Crystal, System, Theory, Remark, Result
single F atom adsorbed on monolayer MoSe₂, -, r2SCAN+rVV10, not checked against measurements, adsorption energy referenced to the isolated gas-phase atom (negative if bound) -1.579 eV
interstitial In in amorphous Ni₆₀Nb₄₀, "largest interstitial voids as initial sites, relaxed, arithmetic mean over sites", PBEsol on r2SCAN geometries, the same calculation in r2SCAN missed its lab check; a learned potential made the glass; single hops understate the barrier to diffusion, minimum migration energy for one hop 1.48 eV
amorphous InGaZnO4 (cooled at 3 K/ps), "O atom (bonded to 2 In, 1 Ga and 1 Zn; 2.78 Å from the defect) at an O vacancy holding two H (charge 0; as two H on metals; the missing O was bonded to 2 In and 2 Zn; nearest metals In at 2.0 Å, Zn at 2.0 Å, Zn at 2.2 Å, In at 2.7 Å and Ga at 3.3 Å)", LAK on r2SCAN geometries, such values missed their lab check; a learned potential made the glass, ¹⁷O quadrupolar coupling constant C_Q -2.79 MHz
"hydroxylated α-cristobalite SiO₂(101) (single silanols, 4.9 OH/nm²)", "reaction O-SiH2(NHtBu)* + HCOOH → O-SiH2(O2CH)* + tBuNH2 (co-reactant's ligand exchange; following O-H* + SiH2(NHtBu)2 → O-SiH2(NHtBu)* + tBuNH2; the grafted Si is bonded to one O of the surface), 1.63 nm² supercell", RPBE//r2SCAN+rVV10, r2SCAN+rVV10 missed its lab check on barriers; a barrierless path may exist; a higher saddle may lie on the way; a lower path may exist; the by-product is still bonded; the saddle covers only a later part of the step; the saddle covers only part of the step, "activation barrier for the reverse reaction, starting from the adsorbed products 0.00 eV"